Computed values

| formula | space group | system | functional | remark | result |
|---|---|---|---|---|---|
| clean (110) facet of GaP | - | etch step *PH2 + *PH → *P + PH3(g) (PH3 forming from PH2 and a neighbouring PH; once the site has reacted with 3 HF), computational cell spanning 1.25 nm² in the surface plane | HSE06-D3(BJ)//r2SCAN+rVV10 | not checked against measurements; a better way to the gas may need less; the initial surface may have a lower form | largest forward energy span between any two states of the reaction profile, including desorption 1.99 eV |
| near-interface Si dangling bond (three N neighbours) with an extra H, Si3N4 on GaN(1-100) | - | in the amorphous Si3N4, 4.5 Å away from interface 1 | r2SCAN | one site in one model; one charge is only metastable; the glass itself may hold the carrier; a lower structure may be missing; involves a charge at which the stack's own anions bond to each other; the same calculation in HSE06 missed its lab check | Fermi level position above the GaN VBM where the stable charge state changes between +2 and 0 0.33 eV |
| aqueous Ge–Ge bond scission in the Ge model cluster Ge(OH)F2–GeH3 by HF | - | with 3 extra explicit water molecules and 1 M etchant, via an associative route | LC-ωPBE-D3(BJ)/SMD//B3LYP-D4 | this method missed its lab check | Gibbs energy change ΔG for forming the prereaction complex from the separated reactants at 25 °C 24.4 kJ mol⁻¹; ΔG_TS1 referenced to the separate reactants (Ge–F bond making and H transfer, T = 25 °C) 28.9 kJ mol⁻¹; G_rel of the intermediate (adduct, 25 °C, separated reactants as reference) 29.4 kJ mol⁻¹; free-energy change at 25 °C on going from the separated reactants to the second transition state (in which Ge–Ge breaks and H is transferred) 202.3 kJ mol⁻¹; Gibbs energy ΔG of the post-reactive complex relative to the reactants at infinite separation (25 °C) 24.5 kJ mol⁻¹ |
| diffusion of the interstitial H in bulk WC-type TaN | - | - | PBEsol | not checked against measurements | energy barrier for migration 1.67 eV |
| Cl2-adsorbed slab of hydroxylated β-Ga2O3(010) with 5.8 terminal OH and 5.8 bridging OH per nm² | - | molecular adsorption, coverage 0.73 nm⁻² | HSE06-D3//r2SCAN+rVV10 | not checked against measurements | E_ads (negative for stable adsorption) -0.34 eV |
| otherwise clean GaAs(110) | - | reaction SH* → S* + H* (decomposition of an adsorbed fragment; the group's H moves to a surface As atom that is bonded to its site) at two bonded surface atoms (Ga-SH and As-H), 1.35 nm² cell | transition-state theory on HSE06-D3(BJ)//r2SCAN+rVV10 | r2SCAN+rVV10 missed its lab check on barriers | log10 of the rate constant in s⁻¹ at 400 °C -2.0; log10 of the rate constant in s⁻¹ at 550 °C 0.7; log10 of the rate constant in s⁻¹ at 700 °C 2.5 |
| the gas-phase dissociative ionization e⁻ + Hf(NMe2)3(OAc) → Hf(NMe2)3 + OAc⁺ (rearranged) + 2 e⁻ | - | - | ωB97M-V//ωB97X-D3(BJ) | not checked against measurements | thermodynamic threshold energy at 0 K 13.64 eV |
| amorphous oxide of Ga and Zn in the atomic ratio 5:1 | - | Ga atom (bonded to 4 O; 3.12 Å from the defect) (the lower in shift of 2 such) at an O vacancy holding one H (charge -1; as H on metal; the missing O was bonded to 2 Ga and 1 Zn; nearest metals Ga at 1.6 Å, Ga at 1.6 Å, Zn at 2.3 Å, Ga at 2.9 Å and Ga at 3.1 Å) | r2SCAN | not checked against measurements; a learned potential made the glass; metals trap two of the electrons; without the cell's charged background, about 0.2 eV higher per unit of positive charge; with the core hole its sign may differ | initial-state contribution to the Ga 1s binding energy shift from the average over Ga atoms in the defect-free film -0.52 eV; defect-induced initial-state shift in the Ga 1s binding energy of the same atom -0.12 eV |
| gas-phase abstraction Ir(acac)3 + OH → Ir(CH3C(O)CHC(CH2)O)(acac)2 + H2O | - | acac: acetylacetonate | transition-state theory with Eckart tunneling on ωB97M-V//ωB97X-D3(BJ) | not checked against measurements | log10 of the bimolecular rate constant in cm³/(molecule·s) at 100 °C (high-pressure limit) -12.5; log10 of the bimolecular rate constant in cm³/(molecule·s) at 200 °C (high-pressure limit) -12.6; log10 of the bimolecular rate constant in cm³/(molecule·s) at 300 °C (high-pressure limit) -12.6; log10 of the bimolecular rate constant in cm³/(molecule·s) at 400 °C (high-pressure limit) -12.6 |
| alpha-Al2O3 | - | platinum interstitial (Pt_i), total magnetic moment 0 μB for q = 0 and 1 μB for q = -1, metastable configuration at q = 0 | r2SCAN | one charge is never the lowest (negative U); one vibration describes it poorly; such values missed their lab check | Huang–Rhys factor in charge state 0, starting from the geometry of charge state -1 52; effective vibrational energy ħΩ of the charge 0 state along the 0/-1 configuration coordinate 20 meV; effective vibrational energy ħΩ of the charge -1 state along the 0/-1 configuration coordinate 24 meV; emission bandwidth at 0 K for hole capture by a center of charge -1 0.53 eV |
| polar o-HfO2 with 12.5% of the cations replaced by Gd and 3.12% of the O sites left vacant as compensation | - | (111) thin film, +2% epitaxial strain, one Hf28Gd4O62 SQS supercell, lowest unconstrained path found for ferroelectric switching of 32 f.u. | r2SCAN+rVV10 | not checked against measurements | ferroelectric switching barrier 39.0 meV per formula unit |
| monoclinic HfO2 | P21/c | Nb on Hf's site next to Sr on Hf's site, charge -2, spin 1/2, about C1 symmetry, nucleus: O with 3 Hf at 2.06 to 2.31 Å and 1 Nb at 2.32 Å, 2.32 Å from the atom with the most spin | HSE06 | - | ¹⁷O principal hyperfine coupling constant (smallest in magnitude) 1.41 MHz; ¹⁷O A-tensor eigenvalue of intermediate magnitude 3.17 MHz; principal component of A(¹⁷O) with the largest absolute value -6.20 MHz; core correction A_1c to the ¹⁷O Fermi-contact hyperfine coupling 0.90 MHz |
| (0001) surface of β-Si3N4 bearing 6.0 NH2 and 6.0 NH per square nanometer | - | band of the C-C stretch of CH bonded to two C (mixed with the bend of CH bonded to two C; the highest in wavenumber of 3 such; 2 modes per cell) at the reacting site after the step N-H* + SiPh(OMe)3 → N-SiPh(OMe)2* + MeOH, cell covering 1.5 square nanometres | rev-vdW-DF2 | the product may have lower forms | average length of the stretching bonds 1.400 angstrom |
| wurtzite AlN | P6_3mc | platinum at the aluminum position (Pt_Al), charge +1, spin 1, about C3v symmetry, nucleus: Al with 4 N at 1.88 to 1.90 Å, 5.39 Å from the atom with the most spin, mean of 3 alike | DD-PBE0 on HSE06 geometries | the isotropic part lacks core polarization | isotropic ²⁷Al HFCC -0.34 MHz; ²⁷Al anisotropic hyperfine constant b (A∥ = a + 2b) 0.17 MHz |
| amorphous phase of Ta2O5 | - | reaction Ta-O + HBr → Ta-Br + H-O of one molecule with one Ta-O bond, one 1.9 Å bond screened for low saddle-point and product energies, nearest neighbours 5 O for the attacked Ta and 2 Ta for the leaving O, whose bond angle is 147° | PBE0-D3(BJ) on r2SCAN+rVV10 geometries | barely checked against measurements; a learned potential made the glass; probably about 0.2 eV too low, to judge by coupled cluster on molecules; the search is unsure in glasses with a metal; the attacked bond doesn't fully break | transition state energy E_TS (referenced to the free gas and pristine glass) 0.62 eV; E_act with respect to the molecule's most favorable state next to the bond 0.25 eV |
| InGaZnO4 | P2/m | Rh on Ga's site, Ga and Zn ordered in rows, charge 0, spin 1, about Cs symmetry | HSE06 | - | integrated spin density summed over all Ga sites 0.01 electrons; integrated spin density summed over all In sites 0.00 electrons; integrated spin density summed over all O sites 0.48 electrons; integrated spin density summed over all Rh sites 1.48 electrons; integrated spin density summed over all Zn sites 0.03 electrons |
| surface reaction Ir(CH2CHCH2)3_ads → Ir(CH2CHCH2)2(CH2CCH2)_ads + H_ads on Ir(111) with 5.0 × 10¹⁴ cm⁻² of preadsorbed CH3C | - | 1.61 nm² of surface per periodic cell | r2SCAN+rVV10//rev-vdW-DF2 | this method puts whole depositions too far uphill | reaction energy with each species adsorbed separately -2.32 eV |
| one-layer MoS2 with 8.6 S atoms per nm² replaced by F | - | recoil ejection of MoF from the surface, Mo at z_top − 1.90 Å (z_top = highest atom), MoF kicked as one unit along the outward normal with its shared ligands, bonded to the surface via 3 Mo-S, 2 Mo-F and 2 F-Mo, A = 1.40 nm², T = 0 K, 10.65 eV recoil, single trajectory | r2SCAN molecular dynamics | - | outgoing polar angle θ_out of MoF2 at the point of escape 21 degrees; surface-parallel component of the MoF2 translational energy at escape 0.12 eV; E_kin (rot. + vib.) of the outgoing MoF2 as it escapes the surface 0.51 eV; E_kin of the slab at the instant the ejected MoF2 clears the surface 1.28 eV; max. displacement in the slab as the MoF2 group gets clear 0.79 angstrom |
| W | Pm-3n | chlorine interstitial (Cl_i), minimum-energy position, CN = 5 (Cl–W), via dissociation of HCl into dissolved Cl and free H2 | PBEsol on rescaled r2SCAN geometries | not checked against measurements | solution energy E_sol excluding zero-point energy 6.62 eV; dissolution energy with r2SCAN zero-point correction 6.66 eV |
| polar Pca2₁ orthorhombic ZrO2 | - | (011) film, -1% biaxial strain, homogeneous switching via the tetragonal phase | PBEsol | the same calculation in r2SCAN+rVV10 missed its lab check; real films switch at far lower fields | intrinsic coercive field from the maximum slope of the switching path, forward 10.7 MV/cm; E_c (intrinsic, max. path slope, backward) 10.3 MV/cm |
| In2O3 (amorphous) | - | O atom (bonded to 3 In at 2.05 to 2.22 Å), undefected host, quenched structure no. 6 | HSE06 on r2SCAN geometries | such values missed their lab check; a learned potential made the glass | C_Q(¹⁷O) 4.33 MHz |
| calcium- and hafnium-codoped wurtzite Al0.67Sc0.33N, with 8.33% and 8.33% of cation sites occupied, respectively | - | zero stress, single Al24Sc16Hf4Ca4N48 SQS, homogeneous polarization switching via the nonpolar h-BN-like phase | r2SCAN+rVV10 | - | mean displacement of the anion sublattice relative to the cation sublattice 0.885 angstrom; effective charge of an anion over its travel -3.11 e |
| Si(110):H (1 H per top Si) | - | etch step (*Si)(*SiH)2Si(CH3) + HF(g) → (*Si)(*SiH)SiF(CH3) + *SiH2 (HF breaking the Si-Si chain bond), computational cell spanning 1.25 nm² in the surface plane | transition-state theory on r2SCAN+rVV10 | this method missed its lab check on barriers | log10 of the forward rate per vacant site (s⁻¹) from the gas at a reactant partial pressure of 1 Torr and 25 °C -27.4; log10 of the forward rate per vacant site (s⁻¹) from the gas at a reactant partial pressure of 1 Torr and 250 °C -14.6; log10 of the forward rate per vacant site (s⁻¹) from the gas at a reactant partial pressure of 1 Torr and 600 °C -7.7; log10 of the rate constant in s⁻¹ for reaction from the adsorbed state at 25 °C -21.0; log10 of the rate constant in s⁻¹ for reaction from the adsorbed state at 250 °C -7.2 |
| the reaction Ti(CH3)Cl3* → Ti(CH3)Cl2* + Cl* on Al-terminated γ-TiAl(110) precovered with 8.8 Cl per nm² | - | 1.37 nm² cell | optB88-vdW//rev-vdW-DF2 | the same calculation in rev-vdW-DF2 missed its lab check on clean surfaces' barriers; the surface itself rearranges; counts from the reactant's rearranged layer; the top may be too high, as its layer is in a higher form than the reactant's; the search may have missed a lower arrangement of the layer; may include a further rebuilding of the surface; the layer is metastable; only an estimate, as no saddle converged; it binds differently on the clean surface | change in transition-state energy from the clean surface, with both energies relative to the gas 4.26 eV |